LuAsO4 (I41/amd) by Boltzmann equation in r²SCAN → share of the lattice thermal conductivity that is tunnelling between modes at 300 K by the Boltzmann equation in r2SCAN 2.95 %, ratio of the best direction's lattice thermal conductivity to the worst's at 300 K by the Boltzmann equation in r2SCAN 1.27, lattice thermal conductivity in its worst direction at 300 K by the Boltzmann equation in r2SCAN 9.76 W/(m K), mean width of the phonons, as a share of their frequency, at 300 K by the Boltzmann equation in r2SCAN 1.39 %, mean lattice thermal conductivity at 300 K by the Boltzmann equation in r2SCAN 10.65 W/(m K)
Hf1 Nd1 O6 Sb1 (P312, trigonal) by Boltzmann equation in r²SCAN → share of the lattice thermal conductivity that is tunnelling between modes at 300 K by the Boltzmann equation in r2SCAN 3.00 %, ratio of the best direction's lattice thermal conductivity to the worst's at 300 K by the Boltzmann equation in r2SCAN 1.39, lattice thermal conductivity in its worst direction at 300 K by the Boltzmann equation in r2SCAN 5.50 W/(m K), mean width of the phonons, as a share of their frequency, at 300 K by the Boltzmann equation in r2SCAN 1.30 %, mean lattice thermal conductivity at 300 K by the Boltzmann equation in r2SCAN 6.93 W/(m K), mean lattice thermal conductivity in r2SCAN at 300 K in grains of 20 nm 2.8 W/(m K)
Y2BeO4 (Pnma) by Boltzmann equation in r²SCAN → share of the lattice thermal conductivity that is tunnelling between modes at 300 K by the Boltzmann equation in r2SCAN 12.06 %, ratio of the lattice thermal conductivity in r2SCAN at 300 K in the best direction to that in the worst 1.72, lattice thermal conductivity in r2SCAN at 300 K in the worst direction 3.36 W/(m K), mean width of the phonons, as a share of their frequency, in r2SCAN at 300 K 4.0 %, mean lattice thermal conductivity at 300 K by the Boltzmann equation in r2SCAN 4.33 W/(m K)
AgAlGeSe4 (I-4) by Boltzmann equation in r²SCAN → share of the lattice thermal conductivity that is tunnelling between modes at 300 K by the Boltzmann equation in r2SCAN 3.57 %, ratio of the best direction's lattice thermal conductivity to the worst's at 300 K by the Boltzmann equation in r2SCAN 1.01, lattice thermal conductivity in its worst direction at 300 K by the Boltzmann equation in r2SCAN 2.02 W/(m K), mean width of the phonons, as a share of their frequency, at 300 K by the Boltzmann equation in r2SCAN 2.23 %, mean lattice thermal conductivity at 300 K by the Boltzmann equation in r2SCAN 2.03 W/(m K)
O8 Sn1 Ti3 (P2, monoclinic) by Boltzmann equation in r²SCAN → share of the lattice thermal conductivity that is tunnelling between modes at 300 K by the Boltzmann equation in r2SCAN 7.70 %, ratio of the best direction's lattice thermal conductivity to the worst's at 300 K by the Boltzmann equation in r2SCAN 1.69, lattice thermal conductivity in its worst direction at 300 K by the Boltzmann equation in r2SCAN 5.64 W/(m K), mean width of the phonons, as a share of their frequency, in r2SCAN at 300 K 2.2 %, mean lattice thermal conductivity in r2SCAN at 300 K 7.77 W/(m K)
Gd2 O5 S2 Ti2 (I4/mmm, tetragonal) by Boltzmann equation in r²SCAN → share of the lattice thermal conductivity that is tunnelling between modes at 300 K by the Boltzmann equation in r2SCAN 7.69 %, mean width of the phonons, as a share of their frequency, at 300 K by the Boltzmann equation in r2SCAN 2.97 %
Li2Si2O5 (Ccc2) by Boltzmann equation in r²SCAN → share of the lattice thermal conductivity that is tunnelling between modes at 300 K by the Boltzmann equation in r2SCAN 6.70 %, ratio of the lattice thermal conductivity in r2SCAN at 300 K in the best direction to that in the worst 1.66, lattice thermal conductivity in r2SCAN at 300 K in the worst direction 6.69 W/(m K), mean width of the phonons, as a share of their frequency, in r2SCAN at 300 K 1.6 %, mean lattice thermal conductivity at 300 K by the Boltzmann equation in r2SCAN 8.72 W/(m K)
Cr1 La3 S7 Zn1 (P63, hexagonal) by Boltzmann equation in r²SCAN → share of the lattice thermal conductivity that is tunnelling between modes at 300 K by the Boltzmann equation in r2SCAN 9.94 %, mean width of the phonons, as a share of their frequency, in r2SCAN at 300 K 1.8 %